Relaxed structures from a DFT study of these cases:
- the reaction Hf(CF3COO)* + F* + CF3COOH(g) → Hf(CF3COO)2* + HF(g) at a top Hf atom (originally bonded to 6 F; already out on the surface, 6.3 Å from its lattice site) on fluorinated monoclinic HfO2(-111), with 18.3 F per nm²
- the reaction Hf(CF3COO)2* + 2 F* → Hf vacancy + HfF2(CF3COO)2(g) at a top Hf atom (originally bonded to 6 F; already out on the surface, 6.3 Å from its lattice site) on fluorinated monoclinic HfO2(-111), with 18.3 F per nm²
- the reaction Hf* + 4 F* → Hf vacancy + HfF4(g) at a top Hf atom (originally bonded to 6 F; already out on the surface, 6.3 Å from its lattice site) on fluorinated monoclinic HfO2(-111), with 18.3 F per nm²
- the reaction Hf* + 4 F* + 2 CF3COOH(g) → Hf vacancy + HfF2(CF3COO)2(g) + 2 HF(g) at a top Hf atom (originally bonded to 6 F; already out on the surface, 6.3 Å from its lattice site) on fluorinated monoclinic HfO2(-111), with 18.3 F per nm²
- a top Hf atom (originally bonded to 6 F; already out on the surface, 6.3 Å from its lattice site) carrying 1 CF3COO (the surface has 1 F fewer) on fluorinated monoclinic HfO2(-111), with 18.3 F per nm²
- a top Hf atom (originally bonded to 6 F; already out on the surface, 6.3 Å from its lattice site) carrying 2 CF3COO (the surface has 2 F fewer) on fluorinated monoclinic HfO2(-111), with 18.3 F per nm²

They can include metastable forms and reference structures, such as a clean host or a free molecule. Learned potentials proposed many of the starting structures, and made any amorphous part.

A slab (C4F52Hf36O52), relaxed in r2SCAN+rVV10 with the first 48 atoms held:
144
Lattice="11.8704 0 0 -4.9449 11.0328 0 0 0 30" pbc="T T F"
F 9.338 1.95 6.002
F 3.736 5.632 6
F -1.868 9.308 6
F 6.496 1.331 6.55
F 0.893 5.012 6.549
F 7.156 8.689 6.55
F 2.478 2.904 6.79
F 8.741 6.584 6.793
F 3.136 10.257 6.793
F -0.059 2.375 6.91
F 6.208 6.051 6.912
F 0.603 9.726 6.913
F 7.902 3.656 7.112
F 2.297 7.333 7.113
F -3.308 11.009 7.113
F 10.588 0.273 7.436
F 4.982 3.952 7.436
F -0.624 7.63 7.437
O 4.238 0.622 7.831
Hf 9.644 2.478 7.787
O -1.368 4.301 7.831
Hf 4.039 6.155 7.787
O 4.898 7.978 7.832
Hf -1.566 9.832 7.787
Hf 6.326 0.195 8.047
Hf 0.721 3.875 8.045
Hf 6.986 7.552 8.046
Hf 3.796 2.488 8.232
Hf -1.809 6.166 8.234
Hf 4.457 9.844 8.233
F 8.348 0.873 8.5
F 2.743 4.551 8.499
F -2.862 8.229 8.502
Hf 0.484 0.349 8.714
Hf 6.749 4.027 8.713
Hf 1.143 7.705 8.713
F 1.806 2.053 8.871
O 5.873 2.157 8.941
F 8.072 5.729 8.873
O 0.267 5.835 8.941
F 2.467 9.407 8.875
O 6.533 9.512 8.942
O -0.677 2.062 9.205
O 5.588 5.74 9.205
O -0.017 9.419 9.206
O 8.494 3.226 9.455
O 2.889 6.904 9.455
O -2.716 10.583 9.456
O 3.794 2.908 10.185
O -1.811 6.579 10.173
O 4.478 10.29 10.176
O 6.602 0.203 10.484
O 0.978 3.811 10.478
O 7.284 7.56 10.501
O 0.226 0.265 10.813
O 6.493 3.94 10.812
O 0.854 7.638 10.805
Hf 5.492 1.979 11.081
Hf -0.093 5.639 11.087
Hf 6.146 9.324 11.111
Hf -0.284 2.298 11.246
O 4.882 7.762 11.211
O 4.194 0.43 11.267
O -1.385 4.073 11.318
Hf 5.97 5.992 11.292
Hf 0.372 9.682 11.307
Hf 8.538 3.487 11.521
Hf 2.904 7.133 11.488
Hf -2.673 10.834 11.504
O 9.643 1.688 11.583
O 4.058 5.356 11.551
O -1.581 9.04 11.559
Hf 8.374 0.098 11.743
Hf -2.855 7.47 11.74
Hf 2.754 3.822 11.79
O 7.999 5.546 12.047
O 2.411 9.228 11.983
O 1.753 1.835 12.112
O 1.666 5.588 12.12
O 7.232 1.893 12.31
O -3.987 9.272 12.362
O -1.196 6.495 12.63
O 4.523 2.884 12.661
O 5.115 10.177 12.667
F -0.257 2.485 13.346
O 5.933 6.222 13.418
O 0.464 10.057 13.367
O 3.415 7.497 13.488
O 8.716 3.657 13.62
O -2.318 10.896 13.603
O 2.431 3.666 13.918
O -3.216 7.337 13.905
F 0.77 7.531 13.954
O 3.113 11.021 13.963
Hf 7.718 5.385 14.13
Hf 2.162 9.078 14.071
Hf 1.453 1.659 14.19
F 0.088 4.997 14.259
O 0.2 0.074 14.455
Hf 7.727 2.086 14.474
Hf -3.487 9.361 14.546
F 5.695 1.337 14.628
Hf 4.544 3.31 14.623
O 6.476 3.794 14.627
Hf -1.111 6.801 14.589
F 6.192 8.663 14.586
Hf 5.171 10.65 14.703
F 9.752 1.596 14.883
Hf 4.706 6.969 14.897
O -1.471 8.742 15.03
F 3.364 1.658 15.104
Hf -0.634 10.623 15.109
O 3.966 5.142 15.176
F 9.406 5.494 15.424
F 3.884 9.032 15.352
Hf 1.781 5.057 15.458
F 0.956 2.887 15.72
F 2.506 6.98 15.727
F 1.139 9.557 15.737
F 6.753 6.254 15.831
F -2.605 10.738 15.925
F 0.129 6.295 16.191
F 7.643 2.016 16.379
O 7.771 8.876 16.526
F 5.431 10.485 16.607
O 4.713 2.88 16.736
F 4.665 0.13 16.894
F 4.876 7.2 16.992
F 2.159 4.556 17.227
F 0.654 0.632 17.497
C 5.251 3.373 17.733
C 7.414 9.237 17.676
O 5.841 4.482 17.763
F 8.287 6.062 18.127
Hf 6.434 6.412 18.133
C -4.099 10.625 18.301
O 6.839 8.461 18.468
F -2.805 10.571 18.642
F 6.209 1.652 19.011
C 5.214 2.538 19.039
F 4.056 1.9 19.148
F -4.821 10.814 19.397
F 5.812 6.318 19.896
F 5.375 3.333 20.098
